Computed values

When GaTi$_{2}$V$_{2}$Se$_{8}$ (space group Imm2, No. 44) is calculated with r²SCAN, the Ti quadrupolar coupling constant C$_{Q}$ (absolute value) is 11.7 MHz, the maximum titanium nuclear quadrupole resonance (NQR) frequency is 2.49 MHz, the principal EFG component V$_{zz}$ at the V site is -2.56 ×10²¹ V/m², the asymmetry parameter of the electric field gradient at V is 0.76, the V quadrupolar coupling constant C$_{Q}$ (absolute value) is 3.22 MHz and the maximum vanadium nuclear quadrupole resonance (NQR) frequency is 0.646 MHz.
We ran r²SCAN+rVV10 on Cs$_{4}$GeBr$_{6}$ (space group R$\bar{3}$c, No. 167) and found that its energy separation ΔE to the next valence band is 0.00 eV.
When NiFe(PO$_{4}$)$_{2}$ (space group R3, No. 146) is calculated with r²SCAN+U, the calculated VBM–CBM gap is 0.78 eV.
When MgNbNi$_{2}$ (space group P4/mmm, No. 123) is calculated with r²SCAN, the average QTAIM charge of Mg is 1.54 e, the average QTAIM charge of Nb is 0.87 e and the average QTAIM charge of Ni is -1.21 e.
When Cu$_{3}$Co(OH)$_{6}$Cl$_{2}$ (space group C2/m, No. 12) is calculated with r²SCAN+U, the occupation n_1s per H atom is 0.3, the occupied H 1s band center relative to the valence band maximum is -6.32 eV, the occupation n_3p per Cl atom is 5.6 and the occupied Cl 3p band center relative to the valence band maximum is -1.68 eV.
When SrMg$_{6}$In$_{2}$ (space group P4/mmm, No. 123) is calculated with r²SCAN, the ε$_{2}$^inter(3 eV) is 7.5 and the ε$_{2}$^inter(5 eV) is 1.8.
We ran r²SCAN on PdIn6Ge2 (space group P-62m) and found that its ħω_p is 5.94 eV, its Fermi-surface rms average of v$_{F}$ is 8.82 ×10⁵ m/s, its ρλ is 12.9 ×10⁻¹⁶ Ω m², its minimum unscreened plasma frequency is 5.78 eV, its ω$_{p}$,max is 6.23 eV and its best-axis ρλ is 12.4 ×10⁻¹⁶ Ω m².
When KBaHg$_{4}$ (space group Imm2, No. 44) is calculated with r²SCAN, the partial DOS of Ba 5d states at E$_{F}$ per eV and Ba atom is 1.35 and the partial DOS of Hg 5d states at E$_{F}$ per eV and Hg atom is 0.008.
When Ba3Hg10In (space group Immm) is calculated with r²SCAN, the ε$_{2}$^inter(0.5 eV) is 89, the ε$_{2}$^inter(0.75 eV) is 62, the ε$_{2}$^inter(1 eV) is 40, the ε$_{2}$^inter(1.25 eV) is 33, the ε$_{2}$^inter(1.5 eV) is 27 and the ε$_{2}$^inter(2 eV) is 17.
When Hf$_{2}$PdAl (space group P4/nmm, No. 129) is calculated with r²SCAN, the ε$_{2}$^inter(3 eV) is 11 and the ε$_{2}$^inter(5 eV) is 9.4.
When La$_{4}$Ru$_{2}$In$_{5}$ (space group P2/m, No. 10) is calculated with r²SCAN, the heat of formation is -0.47 eV/atom.
When Mn$_{3}$O$_{2}$(BO$_{3}$) (space group P2/m, No. 10) is calculated with r²SCAN+U, the ΔE$_{hull}$ is 1 meV/atom and the theoretical density is 4.57 g/cm^3.
When PdAuBi (space group I4mm, No. 107) is calculated with r²SCAN, the average QTAIM charge of Pd is -0.21 e, the average QTAIM charge of Au is -0.42 e and the average QTAIM charge of Bi is 0.63 e.
We ran r²SCAN on SrP$_{7}$ (space group P2$_{1}$/c, No. 14) and found that its principal EFG component V$_{zz}$ at the Sr site is 3.14 ×10²¹ V/m², its asymmetry parameter of the electric field gradient at Sr is 0.14, its Sr quadrupolar coupling constant C$_{Q}$ (absolute value) is 23.1 MHz and its maximum strontium nuclear quadrupole resonance (NQR) frequency is 3.85 MHz.
We ran r²SCAN+rVV10 on C$_{26}$H$_{34}$Cl$_{2}$N$_{6}$O$_{4}$ (space group P$\bar{1}$, No. 2) and found that its effective mass m$_{n}$* for electrons 6° away from the a axis is 24 m_e and its electron effective mass m$_{e}$* (13° off the b-axis) is 38 m_e.
When CsCaBr$_{3}$ (space group I4/mcm, No. 140) is calculated with r²SCAN+rVV10, the electron eff. mass (ab plane) is 0.51 m_e and the electron effective mass along c is 0.44 m_e.